Simulation summary

According to r2SCAN+U, NiSbO2 [R-3m] has a resistivity times mean free path along worst axis of 58.1 ×10⁻¹⁶ Ω m².
At the DFT (r2SCAN) level, Sr3Mg2Al7 [R-3m] shows a resistivity times mean free path along worst axis of 25.0 ×10⁻¹⁶ Ω m².
According to DFT (r2SCAN), Sc2Ni6Al [P-3m1] has a resistivity times mean free path along worst axis of 18.4 ×10⁻¹⁶ Ω m².
According to r2SCAN+rVV10, Sr3Au4Bi4 [Immm] has a resistivity times mean free path along worst axis of 124 ×10⁻¹⁶ Ω m².
According to r2SCAN+rVV10, ordered TiSe1.5S0.5 [Pm] has a resistivity times mean free path along worst axis of 431 ×10⁻¹⁶ Ω m².
At the DFT (r2SCAN) level, Au2ZrSn [P4/mmm] shows a resistivity times mean free path along worst axis of 14.7 ×10⁻¹⁶ Ω m².
According to DFT (r2SCAN), Ag3Pd3IrO8 [C2/m] has a resistivity times mean free path along worst axis of 161 ×10⁻¹⁶ Ω m².
According to DFT (r2SCAN), LaPt3Si2 [C2/m] has a resistivity times mean free path along worst axis of 48.0 ×10⁻¹⁶ Ω m².
According to DFT (r2SCAN), SrAu5Sb2 [Immm] has a resistivity times mean free path along worst axis of 22.1 ×10⁻¹⁶ Ω m².
According to DFT (r2SCAN), TiCuZn [P-6m2] has a resistivity times mean free path along worst axis of 28.6 ×10⁻¹⁶ Ω m².
At the DFT (r2SCAN) level, IrPdSb [P21/m] shows a resistivity times mean free path along worst axis of 33.6 ×10⁻¹⁶ Ω m².
At the DFT (r2SCAN) level, Ta3MoZn8 [P3m1] shows a resistivity times mean free path along worst axis of 26.1 ×10⁻¹⁶ Ω m².
At the DFT (r2SCAN) level, La2ScRh4Sn3 [P-4m2] shows a resistivity times mean free path along worst axis of 32.8 ×10⁻¹⁶ Ω m².
According to DFT (r2SCAN), Sc2IrGa3 [Fmmm] has a resistivity times mean free path along worst axis of 28.2 ×10⁻¹⁶ Ω m².
At the DFT (r2SCAN) level, Ag7TeSe3 [Cm] shows a resistivity times mean free path along worst axis of 33.0 ×10⁻¹⁶ Ω m².
According to DFT (r2SCAN), Zr6MnRu5 [Immm] has a resistivity times mean free path along worst axis of 18.3 ×10⁻¹⁶ Ω m².
At the r2SCAN+rVV10 level, Sr2InBiN [P4/mmm] shows a resistivity times mean free path along worst axis of 84.0 ×10⁻¹⁶ Ω m².
According to r2SCAN+rVV10, Ti2AsTe6 [C2/m] has a resistivity times mean free path along worst axis of 93.9 ×10⁻¹⁶ Ω m².
According to DFT (r2SCAN), ordered Cu2Sn0.5Ge0.5 [Cmcm] has a resistivity times mean free path along worst axis of 14.2 ×10⁻¹⁶ Ω m².
At the DFT (r2SCAN) level, Ta5Ru6Zn [Cmmm] shows a resistivity times mean free path along worst axis of 16.3 ×10⁻¹⁶ Ω m².
According to DFT (r2SCAN), YCoGa2 [Cmmm] has a resistivity times mean free path along worst axis of 58.7 ×10⁻¹⁶ Ω m².
At the DFT (r2SCAN) level, BaAg2In5 [Immm] shows a resistivity times mean free path along worst axis of 23.1 ×10⁻¹⁶ Ω m².
According to r2SCAN+rVV10, HfTaTe4 [P2/m] has a resistivity times mean free path along worst axis of 231 ×10⁻¹⁶ Ω m².
At the DFT (r2SCAN) level, MnPd6Ge [P4/mmm] shows a resistivity times mean free path along worst axis of 13.8 ×10⁻¹⁶ Ω m² and a spin polarisation of current of 3 %.